{"compound": "ordered Cd0.25Mg0.75S0.5Se0.5", "space_group": "Cmm2", "system": "biaxially strained by +1.5% in the (001) plane", "method": "DFT (PBEsol)", "calculated min. direct gap [eV]": 2.113}